Simulation summary

Within HSE06 with spin–orbit coupling, the InAs1−xSbx (x = 0.125)–In0.3125Al0.6875As0.5Sb0.5 heterointerface grown on InAs(001) is found to have a conduction band offset of In0.3125Al0.6875As0.5Sb0.5 with respect to InAs0.875Sb0.125 of 1.10 eV, a valence band offset of InAs0.875Sb0.125 with respect to In0.3125Al0.6875As0.5Sb0.5 of 0.0796 eV, a calculated band gap of InAs0.875Sb0.125 of 0.136 eV and a calculated band gap of In0.3125Al0.6875As0.5Sb0.5 of 1.32 eV.
the AlN–AlxGa1−xN (x = 0.5) heterointerface grown on AlN(0001) was studied in HSE06 with spin–orbit coupling (remark: this method failed a lab check: barrier for holes), where its valence band offset of AlN with respect to Al0.5Ga0.5N equals -0.447 eV.
the MoSe2(0001)/Ba3As2O8(0001) interface was studied in r²SCAN+rVV10 with HSE06 band edges, where its valence band offset of MoSe2 with respect to Ba3As2O8 equals 0.701 eV and its conduction band offset of MoSe2 with respect to Ba3As2O8 equals -4.17 eV.
the BaTe(100)/NaAlF4(010) interface was studied in r²SCAN+rVV10 with HSE06 band edges, where its valence band offset of BaTe with respect to NaAlF4 equals 6.13 eV and its conduction band offset of BaTe with respect to NaAlF4 equals -1.12 eV.